Simulation summary

According to r2SCAN, L12 YAl3 has a volume of 19.1 Å³/atom.
At the r2SCAN level, MnNi4Ga3 (R-3m) shows a root-mean-square Fermi velocity of 5.34 10⁵ m/s, a plasma frequency along a of 5.73 eV, a plasma frequency along b of 5.73 eV and a plasma frequency along c of 3.95 eV.
At the HSE06 level, Ba3InAs3 (Cmce) shows a theoretical least direct gap of 1.09 eV and a theoretical band gap with spin-orbit coupling of 1.02 eV.
At the r2SCAN level, the (131) facet of SrScF5 (C2/c) shows a surface energy of 0.59 J/m2.
According to HSEsol, BiIn31Te32S16 (Cm) has a volume of 32.4 Å³/atom.
According to PBEsol, the (112) surface of ZrNiGe2 (P4/nmm) (no spin) has a surface energy of 1.71 J/m2.
At the r2SCAN level, Sr2RhCu (Amm2) shows a shear modulus of 19 GPa and a Young's modulus of 48 GPa.
According to r2SCAN+rVV10, Mg2HgCdS4 (Pc) has a magnetic moment of 0.00 μB/atom.